At the r2SCAN level, cleavage fracture on (210) planes in elemental silicon (Fd-3m, #227) (interlayer spacing 0.61 Å at the cleavage plane) (remark: on a k-mesh that may miss the band edges) shows a computed Eg (rigid opening δ = 0.15 Å) of 0.75 eV, a computed Eg (rigid opening δ = 0.3 Å) of 0.67 eV, a computed Eg (rigid opening δ = 0.45 Å) of 0.53 eV, a computed Eg (rigid opening δ = 0.6 Å) of 0.36 eV, a computed Eg (rigid opening δ = 0.8 Å) of 0.10 eV and a computed Eg (rigid opening δ = 1.05 Å) of 0.00 eV.
According to HSE06 on r²SCAN geometries, an ordered alloy with Y substituting for 1 of 4 Al atoms in aluminium nitride (P63mc, #186) (hexagonal wurtzite, P3m1-symmetric Al3YN4 cell with no net charge, containing pure Y (0001) atomic layers, stretched along [0001], free of lateral and shear stress) (remark: on a coarse k-mesh that may miss the band edges) has an energy gap Eg at the strain where the r2SCAN stress is largest (top of the filled states to bottom of the empty states, vanishing if the solute adds free electrons or holes) of 2.58 eV.